First-principles data

## electron-induced dipolar dissociation of gaseous PtCl2 into Cl⁻ and PtCl⁺
r²SCAN-D4//ωB97X-D3(BJ) results
remark: not checked against measurements
thermochemical threshold energy at 0 K: 9.92 eV

## the gas-phase dissociative ionization e⁻ + Rh(SiH3)(CO)4 → Rh(CO)4⁺ + SiH3 + 2 e⁻
r²SCAN-D4//ωB97X-D3(BJ) results
remark: not checked against measurements
thermochemical threshold energy at 0 K: 9.52 eV

## CFClBr + I⁻ channel of DEA to gaseous CFClBrI
ωB97M-V//ωB97X-D3(BJ) results
remark: not checked against measurements
thermochemical threshold energy at 0 K: -1.11 eV

## gas-phase dissociative electron attachment e⁻ + Sn(CH2tBu)Cl3 → SnCl3 + CH2tBu⁻
ωB97M-V//ωB97X-D3(BJ) results
remark: not checked against measurements
thermochemical threshold energy at 0 K: 2.79 eV

## the gas-phase ion-pair formation e⁻ + SiHF2Cl → SiHFCl⁺ + F⁻ + e⁻
ωB97M-V//ωB97X-D3(BJ) results
remark: not checked against measurements
thermochemical threshold energy at 0 K: 11.42 eV

## dissociative electron attachment to gas-phase ZnCl(NH2) forming NH2⁻ and ZnCl
B2GP-PLYP-D3(BJ)//ωB97X-D3(BJ) results
remark: not checked against measurements
thermochemical threshold energy at 0 K: 2.81 eV

## gas-phase dissociative electron attachment e⁻ + P(NMe2) → P + NMe2⁻
B2GP-PLYP-D3(BJ)//ωB97X-D3(BJ) results
remark: not checked against measurements
thermochemical threshold energy at 0 K: 2.32 eV

## gas-phase ion-pair formation e⁻ + InMe2(NEt2) → InMe(NEt2)⁺ + CH3⁻ + e⁻
r²SCAN-D4//ωB97X-D3(BJ) results
remark: not checked against measurements
thermochemical threshold energy at 0 K: 8.25 eV

## gas-phase dissociative electron attachment e⁻ + SnMe3(SiCl3) → SnMe2(SiCl3)⁻ + CH3
B2GP-PLYP-D3(BJ)//ωB97X-D3(BJ) results
remark: not checked against measurements
thermochemical threshold energy at 0 K: 0.25 eV

## the gas-phase dissociative electron attachment e⁻ + Sb(vinyl) → Sb + C2H3⁻
CCSD(T)//ωB97X-D3(BJ) results
remark: not checked against measurements
thermochemical threshold energy at 0 K: 1.71 eV

## gas-phase dissociative ionization e⁻ + W(NtBu)(NMe2) → W(NtBu) + NMe2⁺ + 2 e⁻
PBE0-D3(BJ)//ωB97X-D3(BJ) results
remark: not checked against measurements; a ground state's spin is unsure; the ion is taken intact, though it has a lower isomer
thermochemical threshold energy at 0 K: 12.25 eV

## gas-phase dissociative electron attachment e⁻ + SiHMeCl2 → SiHMeCl + Cl⁻
r²SCAN-D4//ωB97X-D3(BJ) results
remark: not checked against measurements
thermochemical threshold energy at 0 K: 1.16 eV